Calculated properties

## isolated neutral S–V diatomic system, lowest-energy spin-unrestricted solution found
scalar-relativistic r²SCAN results
S² expectation value at an internuclear distance of 0.2 Å: 3.75
S² expectation value at an internuclear distance of 0.25 Å: 0.75
S² expectation value at an internuclear distance of 0.3 Å: 0.75
S² expectation value at an internuclear distance of 0.35 Å: 0.75
S² expectation value at an internuclear distance of 0.4 Å: 0.75
S² expectation value at an internuclear distance of 0.45 Å: 0.76

## isolated neutral Ar–Cs diatomic system, lowest-energy spin-unrestricted solution found
scalar-relativistic r²SCAN results
S² expectation value at an internuclear distance of 1.2 Å: 3.76
S² expectation value at an internuclear distance of 1.3 Å: 0.77
S² expectation value at an internuclear distance of 1.4 Å: 0.83
S² expectation value at an internuclear distance of 1.5 Å: 0.75
S² expectation value at an internuclear distance of 1.6 Å: 0.75
S² expectation value at an internuclear distance of 1.8 Å: 0.75

## isolated neutral Zn–Nb diatomic system, lowest-energy spin-unrestricted solution found
scalar-relativistic r²SCAN results
S² expectation value at an internuclear distance of 1.3 Å: 3.79
S² expectation value at an internuclear distance of 1.4 Å: 8.76
S² expectation value at an internuclear distance of 1.5 Å: 8.77
S² expectation value at an internuclear distance of 1.6 Å: 8.77
S² expectation value at an internuclear distance of 1.8 Å: 8.79
S² expectation value at an internuclear distance of 2 Å: 8.79

## isolated neutral Rb–Pt diatomic system, lowest-energy spin-unrestricted solution found
scalar-relativistic r²SCAN results
S² expectation value at an internuclear distance of 0.35 Å: 8.78
S² expectation value at an internuclear distance of 0.4 Å: 3.77
S² expectation value at an internuclear distance of 0.45 Å: 0.76
S² expectation value at an internuclear distance of 0.5 Å: 0.76
S² expectation value at an internuclear distance of 0.6 Å: 0.76
S² expectation value at an internuclear distance of 0.7 Å: 0.75

## isolated neutral Ag–Lu diatomic system, lowest-energy spin-unrestricted solution found
scalar-relativistic r²SCAN results
S² expectation value at an internuclear distance of 0.4 Å: 0.34
S² expectation value at an internuclear distance of 0.45 Å: 6.01
S² expectation value at an internuclear distance of 0.5 Å: 6.01
S² expectation value at an internuclear distance of 0.6 Å: 6.00
S² expectation value at an internuclear distance of 0.7 Å: 6.00
S² expectation value at an internuclear distance of 0.8 Å: 2.09

## isolated neutral Kr–Pb diatomic system, lowest-energy spin-unrestricted solution found
scalar-relativistic r²SCAN results
S² expectation value at an internuclear distance of 0.8 Å: 2.03
S² expectation value at an internuclear distance of 0.9 Å: 2.02
S² expectation value at an internuclear distance of 1 Å: 2.02
S² expectation value at an internuclear distance of 1.1 Å: 2.01
S² expectation value at an internuclear distance of 1.2 Å: 2.01
S² expectation value at an internuclear distance of 1.3 Å: 2.01

## isolated neutral Li–Lu diatomic system, lowest-energy spin-unrestricted solution found
scalar-relativistic r²SCAN results
S² expectation value at an internuclear distance of 1.5 Å: 2.09
S² expectation value at an internuclear distance of 1.6 Å: 2.10
S² expectation value at an internuclear distance of 1.8 Å: 2.13
S² expectation value at an internuclear distance of 2 Å: 2.15
S² expectation value at an internuclear distance of 2.2 Å: 2.17
S² expectation value at an internuclear distance of 2.4 Å: 2.18

## an isolated pair of neutral F and Cs atoms, lowest electronic state found, spin-unrestricted
scalar-relativistic r²SCAN results
S² expectation value at an internuclear distance of 0.2 Å: 2.00
S² expectation value at an internuclear distance of 0.25 Å: 2.00
S² expectation value at an internuclear distance of 0.3 Å: 2.00
S² expectation value at an internuclear distance of 0.35 Å: 2.00
S² expectation value at an internuclear distance of 0.4 Å: 2.01
S² expectation value at an internuclear distance of 0.45 Å: 2.00

## isolated neutral Nb–Xe diatomic system, lowest-energy spin-unrestricted solution found
scalar-relativistic r²SCAN results
S² expectation value at an internuclear distance of 0.35 Å: 0.76
S² expectation value at an internuclear distance of 0.4 Å: 0.76
S² expectation value at an internuclear distance of 0.45 Å: 3.77
S² expectation value at an internuclear distance of 0.5 Å: 8.76
S² expectation value at an internuclear distance of 0.6 Å: 3.76
S² expectation value at an internuclear distance of 0.7 Å: 0.77

## isolated neutral P–Br diatomic system, lowest-energy spin-unrestricted solution found
scalar-relativistic r²SCAN results
S² expectation value at an internuclear distance of 0.5 Å: 6.00
S² expectation value at an internuclear distance of 0.6 Å: 6.00
S² expectation value at an internuclear distance of 0.7 Å: 2.04
S² expectation value at an internuclear distance of 0.8 Å: 2.01
S² expectation value at an internuclear distance of 0.9 Å: 2.01
S² expectation value at an internuclear distance of 1 Å: 2.01

## an isolated pair of neutral B and Cl atoms, lowest electronic state found, spin-unrestricted
scalar-relativistic r²SCAN results
S² expectation value at an internuclear distance of 1.3 Å: 0.00
S² expectation value at an internuclear distance of 1.4 Å: 0.00

## isolated neutral Ni–Ge diatomic system, lowest-energy spin-unrestricted solution found
scalar-relativistic r²SCAN results
S² expectation value at an internuclear distance of 1.2 Å: 2.01
S² expectation value at an internuclear distance of 1.3 Å: 2.01
S² expectation value at an internuclear distance of 1.4 Å: 0.00
S² expectation value at an internuclear distance of 1.5 Å: 0.00
S² expectation value at an internuclear distance of 1.6 Å: 0.00
S² expectation value at an internuclear distance of 1.8 Å: 0.00